Computed values

crystal & method & remark & interfacial work of separation [J/m^2] & W$_{ad}$ (capped at 2γ_metal) [J/m^2] & wetting angle θ [deg] \\
\hline
Ni(001)/ZrSiO$_4$(101) interface & r2SCAN+rVV10 & this method failed a lab check: a work of adhesion's change between two substrates & 1.53 & 1.53 & 118 \\